We ran ωB97M-V//r2SCAN+rVV10 on a neutral In atom on Al's site in clean AlN(000$\bar{1}$)-(2×2) surface with Al adatoms (surface cell area 1.00 nm²) (remark: r2SCAN+rVV10 missed its lab check) and found that its E$_{seg}$(6→2), negative = favourable is -1.30 eV and its segregation energy from layer 6 to layer 4, negative if favorable is -0.05 eV.